Simulation summary

Ac4AsTe3 (space group Cmmm) | r2SCAN | E_f -1.80 eV per atom
orthorhombic ZrHf2As (1 3 0) (space group Cmcm) | RPBE (remark: on (130), with the saddle 3.09 eV below the gas) | dissociative adsorption barrier of gas-phase CO (RPBE) 0.00 eV
orthorhombic AuLa2Si3 (space group Fmmm) | r2SCAN | incompressibility 97 GPa
eta-Sn4Au (space group Ccce) | r2SCAN | incompressibility 61 GPa
orthorhombic Bi2La (space group Cmcm) | r2SCAN+rVV10 | E_f -0.88 eV per atom
orthorhombic MgLi2SiSe4 (space group Pmn21) | HSE06 | computed Eg (direct) 3.53 eV
Zr2CN (space group R-3m) | PBEsol | net spin moment 0.00 μB/atom
K-phase YSiO2N (space group C2/c) | r2SCAN (on a learned potential's structures, which DFT didn't relax again where its forces were small, with any size correction from that potential's own relaxations) (remark: here with no correction for the supercell's size) | O vacancy migration barrier along the lowest-energy path 1.43 eV
In5Sn2Bi5 (space group C2/m), (110) surface | r2SCAN+rVV10 (remark: perhaps lowered by a distortion) | surface energy γ 0.48 J/m^2
Ta3W6Mo (space group P4/mmm) | r2SCAN | surface energy weighted by Wulff facet area fractions 3.415 J/m^2 | flatness of the equilibrium crystal shape 1.03 | elongation of the equilibrium morphology 1 | degree of sphericity of the equilibrium crystal habit 0.95 | 5 nm particle formation energy 0.321 eV per atom
monoclinic Al2Zr2Hf3Si2 (space group P21/c) | r2SCAN | volume 19.0 Å³/atom
orthorhombic Zr2HfN4 (space group Pnma) | r2SCANh | volume 11.6 Å³/atom
trigonal indium sesquiselenide (space group P-3m1) | r2SCAN+rVV10 | net spin moment 0.00 μB/atom
cubic Bi2K (space group Fd-3m) | r2SCAN+rVV10 | volume 35.3 Å³/atom
antifluorite Mg2Ge (space group Fm-3m), interstitial Mg | r2SCAN | binding energy for single-Mg insertion -1.67 eV | voltage on addition of one Mg atom -0.84 V | effective volume of one added magnesium atom 11.1 Å3 | Δμ_tot of the cell upon incorporation of a single Mg atom 0.00 Bohr magnetons
monoclinic HgCu2GeSe3S (space group Cm) | r2SCAN | net spin moment 0.00 μB/atom